Compound & System & Method & Remark & Result \\
\hline
In$_{2}$O$_{3}$ in the amorphous phase & O atom (bonded to 4 In at 2.04 to 2.48 Å), pristine structure from quench run 2 & r2SCAN with semicore states & such values missed their lab check; a learned potential made the glass & quadrupole coupling C_Q of ¹⁷O 3.72 MHz \\
amorphous Ga-Zn-O with Ga:Zn = 1:2 & O atom (bonded to 1 Ga and 2 Zn; 2.85 Å from the defect) at an O vacancy (charge +2; the missing O was bonded to 4 Zn; nearest metals Zn at 2.2 Å, Zn at 2.6 Å, Zn at 3.0 Å, Ga at 3.1 Å and Zn at 3.2 Å) & HSE06 on r2SCAN geometries & such values missed their lab check; a learned potential made the glass & quadrupole coupling C_Q of ¹⁷O 5.35 MHz \\
a-InGaZnO (In:Ga:Zn = 5:1:6) & O atom (bonded to 1 In, 1 Ga and 1 Zn; 2.95 Å from the defect) at an O vacancy (charge +2; the missing O was bonded to 2 In and 2 Zn; nearest metals In at 2.5 Å, Zn at 2.6 Å, Zn at 2.6 Å, Zn at 2.6 Å and In at 2.7 Å) & HSE06 on r2SCAN geometries & such values missed their lab check; a learned potential made the glass & quadrupole coupling C_Q of ¹⁷O 5.19 MHz \\
amorphous Ga2O3 & O atom (bonded to 3 Ga; 2.96 Å from the defect) (the lower in coupling of 2 such) at an O vacancy (charge 0; the missing O was bonded to 3 Ga; nearest metals Ga at 1.3 Å, Ga at 1.7 Å, Ga at 3.0 Å, Ga at 3.2 Å and Ga at 3.3 Å) & HSE06 on r2SCAN geometries & such values missed their lab check; a learned potential made the glass; includes a lasting rearrangement of the glass & quadrupole coupling C_Q of ¹⁷O 5.37 MHz \\
amorphous In-Ga-Zn oxide (In:Ga:Zn = 2:1:2) & O atom (bonded to 1 In, 1 Ga and 1 Zn; 2.89 Å from the defect) at an O vacancy (charge 0; the missing O was bonded to 1 In, 1 Ga and 2 Zn; nearest metals Zn at 1.6 Å, Ga at 1.8 Å, Zn at 1.8 Å, In at 2.9 Å and Zn at 3.4 Å) & HSE06 on r2SCAN geometries & such values missed their lab check; a learned potential made the glass & quadrupole coupling C_Q of ¹⁷O 5.18 MHz \\
a-InGaZnO (In:Ga:Zn = 1:1:2) & O atom (bonded to 2 In and 2 Zn; 3.60 Å from the defect) at interstitial H (charge -1; as a hydroxyl; nearest metals Zn at 2.3 Å, Zn at 2.4 Å, In at 2.5 Å, Ga at 2.6 Å and Ga at 2.8 Å) & LAK on r2SCAN geometries & such values missed their lab check; a learned potential made the glass; it may ionize in a larger cell; metals trap two of the electrons, and in HSE06 such forms are almost never as stable as charge +1 & quadrupole coupling C_Q of ¹⁷O -1.98 MHz \\
InGaZnO$_{4}$ (amorphous, low density, 5.53 g/cm³) & O atom (bonded to 2 Ga and 1 Zn; 3.30 Å from the defect) at interstitial H (charge -1; as a hydroxyl; nearest metals Ga at 2.6 Å, Ga at 2.7 Å, Zn at 2.8 Å, In at 2.9 Å and In at 3.0 Å) & HSE06 on r2SCAN geometries & such values missed their lab check; a learned potential made the glass; metals trap two of the electrons, and in HSE06 such forms are almost never as stable as charge +1; includes a lasting rearrangement of the glass & quadrupole coupling C_Q of ¹⁷O 5.49 MHz \\
a-InGaZnO (In:Ga:Zn = 1:2:1) & O atom (bonded to 1 In and 2 Ga at 1.85 to 2.08 Å), pristine structure from quench run 3 & LAK on r2SCAN geometries & such values missed their lab check; a learned potential made the glass & quadrupole coupling C_Q of ¹⁷O 4.45 MHz \\
amorphous In-Ga-Zn oxide (In:Ga:Zn = 3:2:1) & O atom (bonded to 2 In and 1 Ga at 1.83 to 2.19 Å), defect-free, quenched sample 1 & LAK on r2SCAN geometries & such values missed their lab check; a learned potential made the glass & quadrupole coupling C_Q of ¹⁷O 3.26 MHz \\
a-InGaZnO (In:Ga:Zn = 10:1:1) & O atom (bonded to 3 In and 1 Zn at 1.89 to 2.27 Å), pristine structure from quench run 3 & LAK on r2SCAN geometries & such values missed their lab check; a learned potential made the glass & quadrupole coupling C_Q of ¹⁷O 1.16 MHz \\
a-InGaZnO (In:Ga:Zn = 1:3:2) & O atom (bonded to 2 In and 1 Ga; 2.66 Å from the defect) at an O vacancy holding two H (charge 0; as two H on metals; the missing O was bonded to 2 In, 1 Ga and 1 Zn; nearest metals In at 1.6 Å, Ga at 1.8 Å, Zn at 2.7 Å, In at 3.3 Å and Ga at 3.8 Å) & r²SCAN & such values missed their lab check; a learned potential made the glass; the structure isn't a minimum in HSE06; includes a lasting rearrangement of the glass & quadrupole coupling C_Q of ¹⁷O 5.13 MHz; field-gradient asymmetry η 0.36 \\
a-InGaZnO (In:Ga:Zn = 3:1:2) & O atom (bonded to 4 In; 3.58 Å from the defect) at interstitial H (charge -1; as a hydroxyl; nearest metals Zn at 2.3 Å, Zn at 2.5 Å, In at 2.6 Å, In at 2.6 Å and In at 2.9 Å) & HSE06 on r2SCAN geometries & such values missed their lab check; a learned potential made the glass; it may ionize in a larger cell; metals trap two of the electrons, and in HSE06 such forms are almost never as stable as charge +1 & quadrupole coupling C_Q of ¹⁷O 2.93 MHz \\
a-InGaZnO (In:Ga:Zn = 4:2:3) & O atom (bonded to 2 Ga and 1 Zn; 1.99 Å from the defect) at interstitial H (charge -1; as a hydroxyl; nearest metals Ga at 2.4 Å, Zn at 2.5 Å, Ga at 2.8 Å, Ga at 2.9 Å and In at 3.0 Å) & r²SCAN & such values missed their lab check; a learned potential made the glass; it may ionize in a larger cell; metals trap two of the electrons, and in HSE06 such forms are almost never as stable as charge +1; includes a lasting rearrangement of the glass; the sign means little, as η is near 1 & quadrupole coupling C_Q of ¹⁷O -3.24 MHz; field-gradient asymmetry η 0.92 \\
amorphous In-Ga oxide (In:Ga = 1:1) & O atom (bonded to 3 Ga at 1.83 to 1.94 Å), defect-free, quenched sample 2 & LAK on r2SCAN geometries & such values missed their lab check; a learned potential made the glass & quadrupole coupling C_Q of ¹⁷O 5.15 MHz \\
amorphous In-Zn-O with In:Zn = 1:1 & O atom (bonded to 3 In; 2.72 Å from the defect) at an O vacancy holding one H (charge +1; as H on metal; the missing O was bonded to 4 In; nearest metals In at 2.1 Å, In at 2.2 Å, In at 2.8 Å, Zn at 3.2 Å and In at 3.2 Å) & LAK on r2SCAN geometries & such values missed their lab check; a learned potential made the glass; includes a lasting rearrangement of the glass & quadrupole coupling C_Q of ¹⁷O 4.45 MHz \\
a-InGaZnO (In:Ga:Zn = 2:3:1) & O atom (bonded to 3 In and 1 Ga; 1.94 Å from the defect) at interstitial H (charge -1; as a hydroxyl; nearest metals Ga at 2.3 Å, Ga at 2.4 Å, Ga at 2.5 Å, In at 2.5 Å and In at 2.8 Å) & r²SCAN & such values missed their lab check; a learned potential made the glass; it may ionize in a larger cell; metals trap two of the electrons, and in HSE06 such forms are almost never as stable as charge +1 & quadrupole coupling C_Q of ¹⁷O -2.92 MHz; field-gradient asymmetry η 0.38 \\
amorphous In-Zn-O with In:Zn = 5:1 & O atom (bonded to 4 In; 3.24 Å from the defect) at an O vacancy holding one H (charge +1; as H on metal; the missing O was bonded to 3 In; nearest metals In at 2.1 Å, In at 2.3 Å, In at 2.5 Å, In at 3.1 Å and In at 3.2 Å) & LAK on r2SCAN geometries & such values missed their lab check; a learned potential made the glass & quadrupole coupling C_Q of ¹⁷O 2.17 MHz \\
a-InGaZnO (In:Ga:Zn = 1:3:6) & O atom (bonded to 1 In and 2 Zn; 3.14 Å from the defect) at an O vacancy (charge +2; the missing O was bonded to 1 In, 2 Ga and 1 Zn; nearest metals Zn at 2.3 Å, In at 2.6 Å, Ga at 2.8 Å, Ga at 2.9 Å and Ga at 3.1 Å) & r²SCAN & such values missed their lab check; a learned potential made the glass & quadrupole coupling C_Q of ¹⁷O 4.30 MHz; field-gradient asymmetry η 0.85 \\
amorphous In-Ga-Zn oxide (In:Ga:Zn = 2:1:3) & O atom (bonded to 1 In, 1 Ga and 1 Zn; 2.83 Å from the defect) at interstitial H (charge +1; as a hydroxyl; nearest metals Ga at 2.4 Å, In at 2.6 Å, In at 2.7 Å, In at 2.8 Å and In at 3.1 Å) & r²SCAN & such values missed their lab check; a learned potential made the glass & quadrupole coupling C_Q of ¹⁷O 3.02 MHz; field-gradient asymmetry η 0.34 \\
amorphous In-Zn-O with In:Zn = 1:3 & O atom (bonded to 1 In and 3 Zn; 3.37 Å from the defect) at interstitial H (charge +1; as a hydroxyl; nearest metals Zn at 2.1 Å, Zn at 2.4 Å, In at 2.6 Å, In at 2.7 Å and Zn at 2.7 Å) & LAK on r2SCAN geometries & such values missed their lab check; a learned potential made the glass; includes a lasting rearrangement of the glass & quadrupole coupling C_Q of ¹⁷O -2.04 MHz \\
amorphous In-Ga-O with In:Ga = 1:5 & O atom (bonded to 1 In and 2 Ga; 3.22 Å from the defect) at an O vacancy (charge 0; the missing O was bonded to 1 In and 2 Ga; nearest metals In at 1.5 Å, Ga at 1.8 Å, Ga at 2.5 Å, Ga at 3.4 Å and Ga at 3.7 Å) & LAK on r2SCAN geometries & such values missed their lab check; a learned potential made the glass & quadrupole coupling C_Q of ¹⁷O 4.34 MHz \\
amorphous Ga-Zn oxide (Ga:Zn = 2:1) & O atom (bonded to 2 Ga and 2 Zn; 3.80 Å from the defect) at an O vacancy (charge 0; the missing O was bonded to 2 Ga and 2 Zn; nearest metals Ga at 1.4 Å, Ga at 1.6 Å, Zn at 2.1 Å, Zn at 2.6 Å and Ga at 3.4 Å) & r²SCAN & such values missed their lab check; a learned potential made the glass; the sign means little, as η is near 1 & quadrupole coupling C_Q of ¹⁷O 2.25 MHz; field-gradient asymmetry η 0.91 \\
a-InGaZnO (In:Ga:Zn = 1:1:4) & O atom (bonded to 1 In and 3 Zn; 3.00 Å from the defect) at interstitial H (charge -1; as H on metal; nearest metals Zn at 1.7 Å, In at 1.8 Å, Zn at 2.6 Å, Ga at 3.2 Å and Zn at 3.2 Å) & HSE06 on r2SCAN geometries & such values missed their lab check; a learned potential made the glass; usually not the lowest form at this charge & quadrupole coupling C_Q of ¹⁷O 1.18 MHz \\
amorphous In-Ga-O with In:Ga = 1:2 & O atom (bonded to 1 In and 2 Ga; 3.11 Å from the defect) at interstitial H (charge +1; as a hydroxyl; nearest metals Ga at 2.4 Å, Ga at 2.4 Å, Ga at 2.7 Å, Ga at 2.8 Å and Ga at 3.0 Å) & HSE06 on r2SCAN geometries & such values missed their lab check; a learned potential made the glass; includes a lasting rearrangement of the glass & quadrupole coupling C_Q of ¹⁷O 6.62 MHz \\
amorphous In-Ga-O with In:Ga = 3:1 & O atom (bonded to 4 In; 2.76 Å from the defect) at an O vacancy (charge +2; the missing O was bonded to 3 In; nearest metals In at 2.2 Å, In at 2.3 Å, In at 2.3 Å, In at 3.6 Å and In at 3.6 Å) & HSE06 on r2SCAN geometries & such values missed their lab check; a learned potential made the glass & quadrupole coupling C_Q of ¹⁷O 3.84 MHz \\
a-InGaZnO (In:Ga:Zn = 2:2:1) & O atom (bonded to 1 In and 2 Ga; 1.72 Å from the defect) at interstitial H (charge +1; as a hydroxyl; nearest metals Ga at 2.4 Å, In at 2.5 Å, Ga at 2.7 Å, Ga at 2.8 Å and In at 3.2 Å) & HSE06 on r2SCAN geometries & such values missed their lab check; a learned potential made the glass & quadrupole coupling C_Q of ¹⁷O 3.84 MHz \\
amorphous Ga-Zn oxide (Ga:Zn = 5:1) & O atom (bonded to 2 Ga; 2.85 Å from the defect) at interstitial H (charge -1; as H on metal; nearest metals Ga at 1.5 Å, Ga at 2.0 Å, Ga at 3.2 Å, Zn at 3.3 Å and Ga at 3.6 Å) & r²SCAN & such values missed their lab check; a learned potential made the glass; usually not the lowest form at this charge; includes a lasting rearrangement of the glass & quadrupole coupling C_Q of ¹⁷O -5.10 MHz; field-gradient asymmetry η 0.79 \\
a-InGaZnO (In:Ga:Zn = 4:1:1) & O atom (bonded to 3 In and 1 Ga at 1.97 to 2.35 Å), pristine structure from quench run 4 & LAK on r2SCAN geometries & such values missed their lab check; a learned potential made the glass & quadrupole coupling C_Q of ¹⁷O 2.21 MHz \\
a-InGaZnO (In:Ga:Zn = 2:1:1) & O atom (bonded to 2 In, 1 Ga and 1 Zn; 3.46 Å from the defect) at an O vacancy (charge +2; the missing O was bonded to 1 In and 2 Ga; nearest metals In at 2.1 Å, Ga at 2.6 Å, Ga at 2.7 Å, Zn at 3.2 Å and In at 3.3 Å) & HSE06 on r2SCAN geometries & such values missed their lab check; a learned potential made the glass & quadrupole coupling C_Q of ¹⁷O -2.63 MHz \\
a-InGaZnO (In:Ga:Zn = 3:1:1) & O atom (bonded to 2 In and 2 Zn at 1.99 to 2.17 Å), pristine structure from quench run 3 & LAK on r2SCAN geometries & such values missed their lab check; a learned potential made the glass & quadrupole coupling C_Q of ¹⁷O 2.82 MHz \\